ωB97X-D3(BJ) run on the transition state of the gas-phase oxygen transfer Pt(acac)2 + N2O → PtO(acac)2 + N2, singlet path; acac: acetylacetonate finished: length of the N-O bond being cleaved = 1.66 angstrom, Mayer bond order of the scissile nitrogen–oxygen bond = 0.51, length of the forming Pt–O bond = 2.17 angstrom, Pt–O Mayer bond order (forming bond) = 0.53
ωB97X-D3(BJ) run on transition state of the gas-phase oxygen transfer Rh(acac)(cod) + N2O → RhO(acac)(cod) + N2, singlet path; acac: acetylacetonate, cod: 1,5-cyclooctadiene (remark: spin-contaminated) finished: length of the N-O bond being cleaved = 1.59 angstrom, Mayer bond order of the scissile nitrogen–oxygen bond = 0.64, length of the forming Rh–O bond = 2.12 angstrom, Rh–O Mayer bond order (forming bond) = 0.66